DFT results

InGaZnO4 in a low-density amorphous state at 5.24 g/cm³, O atom (neighbours Ga at 1.84 Å (which has 4 O), In at 2.11 Å (5 O), In at 2.12 Å (4 O); 2.98 Å from the defect) at an O vacancy (charge +2; the missing O was bonded to 2 In and 2 Zn; nearest metals Zn at 2.3 Å, In at 2.5 Å, Zn at 3.1 Å, Ga at 3.3 Å and In at 3.3 Å), spectral broadening 1 eV, measured ZnO peak used as the energy calibration standard / LAK with a full core hole on r²SCAN geometries (remark: not checked against measurements; a learned potential made the glass) / peak absorption cross section at the oxygen K edge (1st peak out of 3): 0.79 Mb / O K-edge XAS intensity at the top of peak 2 of 3 (as a cross section): 1.14 Mb / maximum cross-section of the 3rd of 3 peaks in the O K-edge absorption spectrum: 0.43 Mb